hexagonal La₂O₃, oxygen interstitial paired with an oxygen interstitial, -1 charge state, S = 1/2, symmetry close to C1 by PBEsol on HSE06 geometries (remark: this charge is never the stable one) → summed spin population Σρ(La) 0.00 electrons, summed spin population Σρ(O) 1.00 electrons